We ran unimolecular rate theory on CCSD(T)//PBE0-D3(BJ) on gaseous Al(CH3)I2 (10 Pa in 100 Pa N2) (remark: the same calculation in ωB97M-V missed its lab check on main-group rates) and found that its log10 of an upper bound on the total one-step unimolecular decomposition rate in s⁻¹ (100 °C) is -28.8.
When a pair made of Si on the Ga site and Be on the Ga site in wurtzite GaN (charge 0, Cs symmetry, local vibrational mode: the 7th highest of 9, shared by the defect's Si and Be, in a phonon gap) is calculated with r²SCAN (remark: its lab check passed, but had no case like this), the harmonic wavenumber is 415 cm-1 and the harmonic wavenumber (³⁰Si in place of ²⁸Si at the defect's Si) is 412 cm-1.
We ran harmonic transition-state theory on RPBE//rev-vdW-DF2 on SiBr4* → SiBr3* + Br* on the Si-terminated Mo5Si3(110) surface and found that its log10 of the backward rate constant in s⁻¹ (300 °C, per site at unit coverages) is 1.9 and its log10 of the reaction probability per collision from the gas (300 °C) is -10.7.
When the reaction GeH3SiH3(g) → GeH2SiH3* + H* (dissociative adsorption) at neighbouring atoms of two dimers in one row (bare Si and bare Si) on otherwise H-covered Si(001)-2×1 (2.36 nm² cell) is calculated with r2SCAN+rVV10 (remark: this method missed its lab check on barriers), the activation barrier (from the adsorbed state) is 0.05 eV, the transition-state energy (relative to the separated reactants) is -0.37 eV, the reverse barrier is 2.38 eV and the overall barrier (largest rise from any state to a later one) is 0.05 eV.
When a free-standing (111) slab of polar orthorhombic (Pca21) ZrO2 with 6 cation layers (polar axis c, with 1 × (OH⁻ added on the positive face and H⁺ added on the negative face), doped with 1 Si for Zr per 46 Å² cell, dopants in the outermost cation layer at the polarization's negative face) is calculated with r2SCAN+rVV10 (remark: not checked against measurements; includes a lasting rearrangement of the host), the solution energy (taking up α-cristobalite and giving off monoclinic ZrO2) is 0.722 eV per Si.
When an ordered monolayer of the carboxylic acid C5H10O2 (R-COOH → RCOO* + ½ H2, R = butyl) on bare θ-TaN(0001), ending in Ta (5.38 molecules per nm², 2 per cell) is calculated with rev-vdW-DF2 (remark: this kind of calculation missed its lab check; such tilts were far too large; a carboxylate has bent over, and binds through its carbon too), the mean tilt of the tails from the surface normal is 30.5 degrees.
We ran PBE0-D3(BJ)/SMD//B3LYP-D4 on the aqueous oxidation of the Si-Si bond of SiH2(SiH3)-SiH3 (a cluster model of silicon) by H2O2 (2 further explicit waters, etchant at 1 mol/L, multistep oxidation) (remark: this method missed its lab check) and found that its Gibbs energy barrier at 25 °C (largest rise from the reactants or any minimum reached first) is 122.0 kJ/mol and its log10 of the Eyring rate per bond in s⁻¹ (25 °C, 1 mol/L of etchant) is -8.6.
When the cleavage of the Si-N bond in Si(NHSiH3)2(OH)-NHSiH3 (Si3N4 cluster model) by aqueous F⁻ in the presence of NH4⁺ (3 additional explicit water molecules, 1 M preassociated etchant, associative pathway) is calculated with ωB97M-V/C-PCM//B3LYP-D4 (remark: this method missed its lab check; the change with temperature is unreliable; ωB97M-V's Si-N barriers are far below those from measured etch rates), the log10 of the Eyring rate per bond in s⁻¹ (80 °C, 1 mol/L of preassociated etchant) is 3.8.